Computed values

hafnium mononitride (space group F-43m) was studied in LDA (remark: doubtful: it includes the strain energy of another functional's geometry), where its energy difference ΔE with respect to the P63/mmc phase equals 350.6 meV atom⁻¹. copper monoselenide (space group Fm-3m) was studied in PET-MAD-S 1.6 (machine-learned potential) (remark: doubtful: it includes the strain energy of another functional's geometry), where its energy difference ΔE with respect to the P63/mmc phase equals 91.87 meV atom⁻¹. Within GGA-PBEsol, wurtzite boron nitride (remark: doubtful: it includes the strain energy of another functional's geometry) is found to have an energy difference ΔE with respect to the P63/mmc phase of -18.28 meV atom⁻¹. Within PET-OMat-S (machine-learned potential), MnP-type iron arsenide (remark: not the ground state) is found to have an energy difference ΔE with respect to the P63/mmc phase of -58.32 meV atom⁻¹. Within SevenNet-l3i5 (machine-learned potential), zinc-blende boron phosphide (space group F-43m) (remark: doubtful: it includes the strain energy of another functional's geometry) is found to have an energy difference ΔE with respect to the P63/mmc phase of -366.4 meV atom⁻¹. Within LAK, CeNiSn (space group Pnma) (started as Pna21) (remark: doubtful: it includes the strain energy of another functional's geometry) is found to have an energy difference ΔE with respect to the P63/mmc phase of -32.63 meV atom⁻¹. Within rigid-ion Morse (force field), h-magnesia (started as wurtzite) is found to have an energy difference ΔE with respect to the P63/mmc phase of 0.00 meV atom⁻¹. carbon (space group R-3m) (started as R-3m (form 1)) was studied in AIREBO (force field) (remark: doubtful: it includes the strain energy of another functional's geometry), where its energy difference ΔE with respect to the P63/mmc phase equals 0.85 meV atom⁻¹. Within PET-OMAD-S (machine-learned potential), InS (space group Fm-3m) (remark: doubtful: it includes the strain energy of another functional's geometry) is found to have an energy difference ΔE with respect to the P63/mmc phase of 63.58 meV atom⁻¹. Within LDA, antifluorite disodium sulfide (remark: doubtful: it includes the strain energy of another functional's geometry) is found to have an energy difference ΔE with respect to the P63/mmc phase of -86.33 meV atom⁻¹. Within r²SCAN, ferrous selenide (space group Fm-3m) (remark: not the ground state; doubtful: it includes the strain energy of another functional's geometry) is found to have an energy difference ΔE with respect to the P63/mmc phase of 64.69 meV atom⁻¹. Within TPSS, molybdenum phosphide (space group P4/nmm) (remark: doubtful: it includes the strain energy of another functional's geometry) is found to have an energy difference ΔE with respect to the P63/mmc phase of 139.7 meV atom⁻¹. alpha-sodium disulfide (space group P-62m) was studied in GGA-PBEsol, where its energy difference ΔE with respect to the P63/mmc phase equals -0.07 meV atom⁻¹. PtAg (space group Pm-3m) was studied in EAM (force field), where its energy difference ΔE with respect to the P63/mmc phase equals 158.6 meV atom⁻¹. fluorite-type stannic oxide was studied in GGA-PBE (remark: doubtful: it includes the strain energy of another functional's geometry), where its energy difference ΔE with respect to the P63/mmc phase equals -171.8 meV atom⁻¹. Within LDA, PtSb (space group P63/mmc) (started as wurtzite) (remark: doubtful: it includes the strain energy of another functional's geometry) is found to have an energy difference ΔE with respect to the P63/mmc phase of 315.1 meV atom⁻¹. fluorite-type silicon dioxide (space group Fm-3m) was studied in MACE-MPA-0 (machine-learned potential), where its energy difference ΔE with respect to the P63/mmc phase equals 1148 meV atom⁻¹. Within PET-OMat-S (machine-learned potential), TiZn2 (space group Fd-3m) (started as R32) is found to have an energy difference ΔE with respect to the P63/mmc phase of 0.82 meV atom⁻¹. Within GFN1-xTB (tight binding), gamma-cuprous bromide (space group F-43m) (started as I-4m2) is found to have an energy difference ΔE with respect to the P63/mmc phase of -133.6 meV atom⁻¹. Within GGA-PBE, MgZn2 (space group C2/c) (remark: doubtful: it includes the strain energy of another functional's geometry) is found to have an energy difference ΔE with respect to the P63/mmc phase of 117.9 meV atom⁻¹. Within GGA-PBEsol, tetragonal SrTiO3 (space group I4/mcm) is found to have an energy difference ΔE with respect to the P63/mmc phase of -48.37 meV atom⁻¹. germanium carbide (space group P63/mmc) (started as NiAs type) was studied in r²SCAN (remark: doubtful: it includes the strain energy of another functional's geometry), where its energy difference ΔE with respect to the P63/mmc phase equals 540.4 meV atom⁻¹. Within r²SCAN, NbN (space group P63mc) (remark: doubtful: it includes the strain energy of another functional's geometry) is found to have an energy difference ΔE with respect to the P63/mmc phase of 407.3 meV atom⁻¹. Within rSCAN, AgCuN (space group P-6m2) (remark: doubtful: it includes the strain energy of another functional's geometry) is found to have an energy difference ΔE with respect to the P63/mmc phase of -179.7 meV atom⁻¹. barium hydride (space group P42/mnm) was studied in PBE+D3(BJ) (remark: doubtful: it includes the strain energy of another functional's geometry), where its energy difference ΔE with respect to the P63/mmc phase equals 176.1 meV atom⁻¹. Within rigid-ion Morse (force field), orthorhombic perovskite barium titanium oxide (remark: doubtful) is found to have an energy difference ΔE with respect to the P63/mmc phase of -29.95 meV atom⁻¹. beta-K2CO3 (space group C2/c) was studied in LDA (remark: doubtful: it includes the strain energy of another functional's geometry), where its energy difference ΔE with respect to the P63/mmc phase equals -16.87 meV atom⁻¹. beta-quartz germanium oxide (space group P6222) was studied in rigid-ion Morse (force field), where its energy difference ΔE with respect to the P63/mmc phase equals -23.90 meV atom⁻¹. rock-salt molybdenum mononitride was studied in PBE+D2 (remark: doubtful: it includes the strain energy of another functional's geometry), where its energy difference ΔE with respect to the P63/mmc phase equals 363.5 meV atom⁻¹. cubic BZO (started as Pm-3m) was studied in rigid-ion Morse (force field), where its energy difference ΔE with respect to the P63/mmc phase equals -95.05 meV atom⁻¹. titanium arsenide (space group F-43m) was studied in SCAN (remark: doubtful: it includes the strain energy of another functional's geometry), where its energy difference ΔE with respect to the P63/mmc phase equals 638.8 meV atom⁻¹. ScN (space group P-6m2) was studied in GGA-PBEsol, where its energy difference ΔE with respect to the P63/mmc phase equals 384.4 meV atom⁻¹.